According to optB88-vdW on rev-vdW-DF2 geometries, an ordered monolayer of the sulfonic acid C10H5F17O3S (R-SO3H → RSO3* + ½ H2, R = 1H,1H,2H,2H-perfluorodecyl) on bare W(110) surface (2.36 molecules per nm², 1 per cell) (remark: not checked against measurements; noisy by about 0.05 eV) has a work function of the uncoated surface of 5.06 eV.